Simulation summary

transition-state theory on optB88-vdW//r2SCAN+rVV10 predicts that RuO4 adsorbed on a full inhibitor layer of HCOOH (bound by HCOOH → CHO2* + ½ H2; 6.7 per nm²) on clean copper (111) surface (slab cell with a surface area of 1.48 nm²) (remark: not checked against measurements; the inhibitors move aside, over an unknown barrier; with estimated vibrations) has an Arrhenius E_des for intact molecular desorption at 250 °C of 1.09 eV, a base-10 logarithm of the rate constant for desorption of the intact molecule in s⁻¹ at 150 °C of 4.1, a base-10 logarithm of the rate constant for desorption of the intact molecule in s⁻¹ at 250 °C of 6.6 and a base-10 logarithm of the rate constant for desorption of the intact molecule in s⁻¹ at 350 °C of 8.2.
DFT-r2SCAN gives an O atom (bonded to 3 Ga; to 2 Ga without the defect; 3.56 Å from the defect) at interstitial H (charge -1; as a hydroxyl; nearest metals Ga at 2.4 Å, Ga at 2.4 Å, Ga at 2.8 Å, Ga at 3.0 Å and Ga at 3.3 Å) in Ga2O3 (amorphous) (remark: not checked against measurements; a learned potential made the glass; metals trap two of the electrons, and in HSE06 such forms are almost never as stable as charge +1; includes a lasting rearrangement of the glass; without the cell's charged background, about 0.2 eV higher per unit of positive charge; with the core hole its sign may differ) an initial-state chemical shift of the O 1s binding energy from its mean in the defect-free film of -0.32 eV and an initial-state chemical shift of the O 1s XPS binding energy from the same atom's defect-free value of 0.20 eV.
r2SCAN-D4//ωB97X-D3(BJ) predicts that the gas-phase ion-pair formation e⁻ + SnHCl2 → SnCl2⁺ + H⁻ + e⁻ (remark: not checked against measurements) has a thermochemical threshold Eth(0 K) of 10.27 eV.
r2SCAN+rVV10 predicts that one adsorbed Ir atom on an W(100) substrate (remark: the slab's magnetism may be an artefact) has a ΔEex (exchange with a surface atom) of 0.523 eV.
optB88-vdW//rev-vdW-DF2 predicts that a (100) slab of MoSi2 (molybdenum silicide) [I4/mmm, No. 139] (axes: 3.2 × 3.2 × 7.9 Å) (remark: not checked against measurements) has a specific surface energy of 2.65 J m-2.
DFT-r2SCAN predicts that Ga replacing Cd at the I2 fault, (0001) plane, in CdS (cadmium sulfide) [P63mc, No. 186] (charge state +1) has a Bader charge on Ga at the site closest to the fault plane of 1.34 e, a nearest-neighbor distance of Ga on the site nearest the fault plane of 2.319 angstrom, a net atomic charge of Ga from Bader analysis, far from the fault of 1.35 e and a nearest-neighbor distance of Ga far from the fault of 2.319 angstrom.
RPBE-D3//r2SCAN+rVV10 predicts that MgCp2 adsorbed on bare α-quartz SiO2(0001), closed by siloxane bridges (molecularly adsorbed at 0.70 per nm²) (remark: not checked against measurements) has an adsorption energy, defined as E(adsorbate/surface) − E(surface) − E(free adsorbate) of -0.48 eV.
DFT-r2SCAN gives a defect pair of nitrogen at a substitutional site and carbon at a substitutional site in Ge (at the experimental lattice parameters, charge state -3) (remark: such values missed their lab check; one k-point can split like atoms by about 0.3 eV) an initial-state Ge 2p core-level binding energy shift relative to the pristine crystal for an atom 2.6 Å from the defect center of -0.47 eV, an initial-state Ge 2p core-level binding energy shift relative to the pristine crystal for an atom 2.7 Å from the defect center of -0.39 eV, an initial-state Ge 2p core-level binding energy shift relative to the pristine crystal for an atom 2.8 Å from the defect center of -0.47 eV, an initial-state Ge 2p core-level binding energy shift relative to the pristine crystal for an atom 3.0 Å from the defect center of -1.00 eV, an initial-state contribution to the Ge 2p XPS binding-energy shift from the pristine crystal, averaged over 2 atoms 3.3 Å from the defect centre of -1.08 eV and an initial-state Ge 2p core-level binding energy shift relative to the pristine crystal for an atom 3.7 Å from the defect center of -0.43 eV.
r2SCAN+rVV10 gives a slab model of the orthorhombic Pca21 Hf0.5Zr0.5O2 (100) surface (free-standing, 6 cation layers) (Ps along c, interleaved Hf and Zr atomic layers, nothing adsorbed) (remark: not checked against measurements) an effective coordination number CN_eff for cation plane 1, starting from the surface with positive polarization charge of 4.8, an effective coordination number CN_eff for cation plane 2, starting from the surface with positive polarization charge of 6.1, an effective coordination number CN_eff for cation plane 3, starting from the surface with positive polarization charge of 6.5, an effective coordination number CN_eff for cation plane 4, starting from the surface with positive polarization charge of 6.5, an effective coordination number CN_eff for cation plane 5, starting from the surface with positive polarization charge of 6.1 and an effective coordination number CN_eff for cation plane 6, starting from the surface with positive polarization charge of 4.8.
RPBE//rev-vdW-DF2 gives AlH2Cl* on Al/Ni-terminated NiAl(110) (remark: the same calculation in rev-vdW-DF2 missed its lab check) an energy of adsorption (negative = exothermic) of -1.42 eV and a formation energy (reference species: Al(s), HCl(g), H2(g)) of -1.62 eV.
PBE0-D3(BJ) gives gaseous Y(Me-amd)3 (Me-amd: N,N'-dimethylacetamidinato) a dipole moment of 0.02 D, a HOMO level of -5.34 eV, a calculated E_LUMO − E_HOMO of 5.02 eV, an E_ZPVE of 1027.3 kJ/mol, a standard molar entropy at 298 K of 767 J/(mol K) and a harmonic frequency of the mode with the highest IR intensity of 1602 cm^-1.
HSE06 + Boltzmann transport with a constant mean free path predicts that V2Al5Ge5 (vanadium aluminum germanide) [Cmcm, No. 63] (crystal structure from r2SCAN, cell edges a, c, b in order of increasing length) (remark: not checked against measurements) has a relative resistivity change in a transverse magnetic field (orbital effect, averaged over three axes, B times mean free path of 100 T nm) of 2.6 %, a relative resistivity change in a transverse magnetic field (orbital effect, averaged over three axes, B times mean free path of 1000 T nm) of 51 %, an orbital Δρ∥/ρ0 averaged over three axes at Bℓ = 100 T·nm of 0.81 % and an orbital Δρ∥/ρ0 averaged over three axes at Bℓ = 1000 T·nm of 14 %.